Calculations on Na2ZrO3 [C2/c, #15] with r2SCAN meta-GGA yield a Zr-site bond length averaged over the 5 nearest neighbours of 2.060 Å. Calculations on Zr6C3N2 [C2/m, #12] with r2SCAN meta-GGA yield a Zr-site bond length averaged over the 5 nearest neighbours of 2.317 Å.